Computed values

LaAlS3 [P21/c] by HSE06 hybrid DFT → calculated bandgap energy 2.58 eV
RbVO2(SO4) [P212121] by HSE06 hybrid DFT → calculated bandgap energy 3.15 eV